Computed values

Compound & Space group & System & Functional & Remark & Surface energy γ [J m⁻²] \\
\hline
MnCo4 & I4/m & (110) surface plane, film thickness 3.9 Å & DFT-HSE06 & doubtful: it includes the strain energy of another functional's geometry & 2.0 \\
Ca4AgCuN2 & Amm2 & (010) surface plane, film thickness 5.3 Å & DFT-r2SCAN & - & 1.2 \\
ScPd4As2 & P42/mnm & (001) surface, 8.0 Å film & DFT-HSE06 & doubtful: it includes the strain energy of another functional's geometry & 1.2 \\
CaRh2Ge2 & I4/mmm & (100) surface plane, film thickness 8.2 Å & r²SCAN-L & doubtful: it includes the strain energy of another functional's geometry & 1.4 \\